[r2SCAN+rVV10] Sb4Te2S in R-3m: calculated density = 6.01 g/cm³, energy above the convex hull of competing phases = 14 meV per atom, atomisation energy per atom = 2.85 eV atom⁻¹, D(EF) = 0.01 per eV per atom
[r2SCAN] ZrNiSi in Pnma: calculated density = 6.63 g/cm³, energy above the convex hull of competing phases = -37 meV per atom, atomisation energy per atom = 5.93 eV atom⁻¹, D(EF) = 0.16 per eV per atom
[r2SCAN] Ta₃In in P4/mmm: calculated density = 14.60 g/cm³, energy above the convex hull of competing phases = 6 meV per atom, atomisation energy per atom = 6.57 eV atom⁻¹, D(EF) = 0.49 per eV per atom
[r2SCAN] Nd3Ni2Ga3 in Cmcm: calculated density = 7.56 g/cm³, energy above the convex hull of competing phases = 36 meV per atom, D(EF) = 0.79 per eV per atom
[r2SCAN] Mn₅Ga₃ in Cmmm: calculated density = 7.07 g/cm³, energy above the convex hull of competing phases = 20 meV per atom, atomisation energy per atom = 3.26 eV atom⁻¹, D(EF) = 0.59 per eV per atom
[r2SCAN+rVV10] Na3ZnSb3 in C2/m: calculated density = 4.41 g/cm³, energy above the convex hull of competing phases = 40 meV per atom, atomisation energy per atom = 2.31 eV atom⁻¹, D(EF) = 0.10 per eV per atom
[r2SCAN+rVV10] BaGa₂Se₄ in Cccm: calculated density = 4.91 g/cm³, energy above the convex hull of competing phases = -29 meV per atom, atomisation energy per atom = 4.00 eV atom⁻¹; vs lab value: density 4.78 g/cm³ (SrAl2Se4 type, directly measured density)
[r2SCAN] Ba₆Pt₂Zn in P-31m: calculated density = 5.04 g/cm³, energy above the convex hull of competing phases = 36 meV per atom, atomisation energy per atom = 3.29 eV atom⁻¹, D(EF) = 0.47 per eV per atom
[LDA] MnP-type rhodium germanide: calculated density = 10.03 g/cm³, energy above the convex hull of competing phases = -62 meV per atom, D(EF) = 0.48 per eV per atom; vs lab value: density 9.7 g/cm³ (experimental, not X-ray)
[r2SCAN] CoNi₄₇Ge₁₆ in I4/mmm: calculated density = 9.36 g/cm³, energy above the convex hull of competing phases = 4 meV per atom, atomisation energy per atom = 4.70 eV atom⁻¹, D(EF) = 0.42 per eV per atom
[r2SCAN+rVV10] BaSb₂ in P2₁/m: calculated density = 5.97 g/cm³, energy above the convex hull of competing phases = -8 meV per atom, atomisation energy per atom = 3.51 eV atom⁻¹, D(EF) = 0.08 per eV per atom
[r2SCAN+rVV10] CaCu₂Si₂ in I4/mmm: calculated density = 4.66 g/cm³, atomisation energy per atom = 4.46 eV atom⁻¹, D(EF) = 0.289 per eV per atom
[r2SCAN+rVV10] As₃Te₄ in R-3m: calculated density = 6.51 g/cm³, energy above the convex hull of competing phases = 79 meV per atom, atomisation energy per atom = 2.67 eV atom⁻¹, D(EF) = 0.49 per eV per atom
[r2SCANh] MoCd7Sn8Sb8As8 in P1: calculated density = 5.72 g/cm³, energy above the convex hull of competing phases = 91 meV per atom
[r2SCAN] Ta₂Nb₂Ru in R-3m, NM calculation: calculated density = 12.68 g/cm³, atomisation energy per atom = 7.19 eV atom⁻¹, D(EF) = 0.519 per eV per atom
[r2SCAN] CrNi15Sb4 in P4/mmm: calculated density = 9.61 g/cm³, energy above the convex hull of competing phases = 38 meV per atom, atomisation energy per atom = 4.24 eV atom⁻¹, D(EF) = 0.75 per eV per atom
[r2SCAN] BaPd₅ in P6/mmm: calculated density = 9.57 g/cm³, energy above the convex hull of competing phases = -16 meV per atom, atomisation energy per atom = 4.11 eV atom⁻¹, D(EF) = 0.91 per eV per atom; vs lab value: density 9.66 g/cm³ (CaCu5 type, X-ray density, X-ray powder diffraction)
[r2SCAN+rVV10] CdAsO₂Cl in P2₁/m: calculated density = 5.10 g/cm³, energy above the convex hull of competing phases = 11 meV per atom, atomisation energy per atom = 3.64 eV atom⁻¹
[r2SCAN+U] Ca₇CuV₈O₁₆ in C2/m: calculated density = 4.60 g/cm³, energy above the convex hull of competing phases = 104 meV per atom, D(EF) = 0.34 per eV per atom
[LDA] FeB-type hafnium monoboride: calculated density = 12.70 g/cm³, energy above the convex hull of competing phases = 49 meV per atom, D(EF) = 0.48 per eV per atom; vs lab value: density 12.19 g/cm³ (orthorhombic, theoretical density)
[r2SCAN] YMn₂GeC in Cmcm: calculated density = 6.26 g/cm³, energy above the convex hull of competing phases = 33 meV per atom, atomisation energy per atom = 4.87 eV atom⁻¹, D(EF) = 0.46 per eV per atom
[r2SCAN] Mg₃ZnTe₄ in P-43m: calculated density = 4.15 g/cm³, energy above the convex hull of competing phases = 15 meV per atom, atomisation energy per atom = 2.88 eV atom⁻¹
[r2SCAN] Be₁₅CrS₁₆ in R3m: calculated density = 2.44 g/cm³, energy above the convex hull of competing phases = 44 meV per atom, atomisation energy per atom = 4.52 eV atom⁻¹
[r2SCAN] Gd₂GeO₅ in P2₁/c: calculated density = 7.10 g/cm³, energy above the convex hull of competing phases = -5 meV per atom, atomisation energy per atom = 6.36 eV atom⁻¹; vs lab value: density 7.07 g/cm³